Calculated properties

crystal	theory	shortest Ir-Ir distance [Å]
asymmetric Σ9 (552)/(-1-12) grain boundary in FCC Ir with tilt axis [1-10]	r²SCAN	2.44